When a monoclinic Ba₂ThCu₂S₅(010) slab in C2/m (4.1 Å thick film) is calculated with r2SCAN meta-GGA, the electron affinity is 2.1 eV.
When monoclinic WPt₂ in C2/m is calculated with r2SCAN meta-GGA, the lattice constant a is 4.837 Å, the lattice constant b is 8.306 Å, the lattice constant c is 2.776 Å, the density is 20.87 g/cm³, the mean distance to the nearest neighbour is 2.731 Å and the mean distance from W to its 12 nearest neighbours is 2.777 Å.